PBEsol on HSE06 geometries run on ZnO, Au on the Zn site, charge 0, spin 1/2, about Cs symmetry, nucleus: O with 4 Zn at 1.98 to 2.00 Å, 3.02 Å from the atom with the most spin finished: isotropic ¹⁷O hyperfine coupling a = -26.5 MHz, axial ¹⁷O hyperfine coupling b (A∥ = a + 2b) = -5.25 MHz, quadrupole coupling eQVzz/h of ¹⁷O = 0.82 MHz, net spin on the atom (in its Voronoi cell) = 0.038 electrons
rev-vdW-DF2 run on hydroxylated (101) face of α-cristobalite SiO2 with 4.9 OH nm⁻² present as single silanols, band of the Si-O stretch of O bonded to Hf and Si (mixed with the Hf-O stretch of O bonded to Hf and Si; one mode per cell) at the reacting site after the step Hf-O-H* + HfCl4 → Hf-O-HfCl3* + HCl (earlier: HfCl4 binds at O-H and loses Cl as HCl, then H2O replaces the grafted group's Cl with OH, releasing HCl (three times)), lateral cell size 1.6 nm² (remark: the product may have lower forms) finished: mean length of the stretching bonds = 1.630 Å
optB88-vdW//rev-vdW-DF2 run on surface reaction N(CH3)2(ads) + CH3OH(ads) → HN(CH3)2(ads) + CH3O(ads) on Mo(321) (remark: not checked against measurements) finished: reaction energy (each species adsorbed separately) = -0.57 eV
r2SCAN with a full core hole run on low-density a-InGaZnO4 (ρ = 5.24 g/cm³), O atom (neighbours Ga at 1.88 Å (which has 4 O), In at 1.99 Å (4 O), Zn at 2.01 Å (4 O)), quenched, defect-free, sample ID 3, 1 eV broadening applied, energy calibrant: measured ZnO peak (remark: not checked against measurements; a learned potential made the glass) finished: peak cross-section of the O K-edge absorption (1st of 3 peaks) = 0.38 Mb, peak cross-section of the O K-edge absorption (2nd of 3 peaks) = 1.05 Mb, peak cross-section of the O K-edge absorption (3rd of 3 peaks) = 0.49 Mb